DFT results

[r2SCAN] cubic Sc6Al2N [No. 225], Ga-on-Al substitution (Ga_Al), on 1 of 8 sublattice sites: substitution energy = -0.4 eV
[PBEsol] Zr6GaBi2 [P-62m], neutral Zr-on-Bi antisite, 27-atom cell: density of states within about 0.4 eV of the Fermi level = 0.744 states/eV per atom
[PBEsol] triclinic KRb2Pb2Cl8 [No. 2] (remark: doubtful: the average over energy may be far from the value at the Fermi level itself, and can even change the other way): density of states within about 0.4 eV of the Fermi level = 0.312 states/eV per atom
[WC] rhombohedral AgCl [No. 160], (11-20) face, thickness t = 6.3 Å (remark: doubtful: it includes the strain energy of another functional's geometry): surface energy = 0.1 J/m2
[HSE06] rhombohedral La2Se3 [No. 167]: formation energy = -2.2 eV/atom; vs observed: La2Se3 (I-43d): formation enthalpy -933.5 kJ/mol
[r2SCAN] wurtzite-stannite Cu2CdGeS4 [Pmn21], As substituting for S (site 2 of 3), 1 in 16: substitution energy = 1.6 eV
[HSE06] tetragonal BaGa3Si [No. 107], neutral Ba self-interstitial (Ba_i), 45-atom supercell: density of states within about 0.4 eV of the Fermi level = 0.258 states/eV per atom
[PBEsol] cubic TaIrZn2 [No. 216], Cu-on-Zn substitution (Cu_Zn) (next to 4 Ir and 4 Zn), on 1 of 16 sublattice sites: substitution energy = 0.5 eV
[HSE06] tetragonal BaPd2Sb2 [No. 129], (100) face, thickness t = 7.1 Å: calculated band gap = 0.0 eV
[r2SCAN] tetragonal PdCuZnAl [No. 99], (110) face, thickness t = 8.6 Å: mean distance to the nearest neighbour = 2.521 Å, distance between the film's outermost nuclei = 6.502 Å, shortest distance between two atoms = 2.481 Å
[AM05] Pb5SnTe6 [P-3m1], In substituting for Pb (site 1 of 3), 1 in 15 (remark: doubtful: it includes the strain energy of another functional's geometry): substitution energy = 0.4 eV
[SevenNet-l3i5 (machine-learned potential)] orthorhombic SiGeO4 [No. 65]: volume = 9 Å³/atom
[rVV10] BaMoSbO6 [P312], neutral Sb interstitial, 27-atom cell, from the pure elements (remark: doubtful: it includes the strain energy of another functional's geometry): formation energy = 5.0 eV
[r2SCAN] cubic MgHfPtPd [No. 216], (110) face, thickness t = 9.1 Å: work function = 4.1 eV
[HSE06] monoclinic Zr2Ta2MoC5 [No. 12], P-on-C substitution (P_C) (next to 6 Ta), on 1 of 15 sublattice sites: substitution energy = 1.4 eV
[HSE06] monoclinic Zr2CoRuSi2 [No. 12]: density of states within about 0.4 eV of the Fermi level = 0.388 states/eV per atom